First-principles data

formula  case  method  remark  result
AlMe3 adsorbed on hydroxylated bixbyite Y2O3(111), with 3.1 bridging OH per nm²  coverage 0.52 per nm², intact  ωB97M-V//r2SCAN+rVV10  not checked against measurements; counts from the monomer, though the vapour can be largely dimers  E_ads (negative for stable adsorption) -2.79 eV
short-circuited Ru/wz-AlN/Ru heterostructure with all layers (0001)-oriented  12 cation planes thick, hcp Ru strained to fit the film, abrupt single-domain model  r2SCAN+rVV10  not checked against measurements  normalized out-of-plane polarization P/P_bulk in the middle of the film 100 %